| Compound | Case | Functional | Remark | Shortest Ti-N distance from the solute [Å] | Shortest Ti-Mo distance from the solute [Å] | Shortest Ti-Si distance from the solute [Å] | Bader charge of the Ti solute [e] | Hirshfeld magnetic moment of the Ti solute [μB] | Voronoi volume of the Ti solute [Å³] |
|---|---|---|---|---|---|---|---|---|---|
| tetragonal MoSi2(110)/β-Si3N4(0001) coincidence interface with Ti substituting for Si | preferred site, area per solute 0.53 nm², surface cell ratio 3:1, relative rotation 29.9°, residual Si3N4 strain 3.1% / 2.8% | r2SCAN | an idealized interface, with no sites tried inside the Si3N4 | 2.12 | 2.60 | 2.63 | 1.40 | 0.00 | 13.9 |